Simulation summary

Pd-Zn-Ag compound Pd10ZnAg (C2/m) by MACE-MPA-0 (machine-learned potential) (remark: without LO-TO splitting) => highest zone-center phonon 201 cm-1
Sr-Ag-Ga compound SrAg2Ga2 (I4/mmm) by HSE06 => formation energy -0.31 eV/atom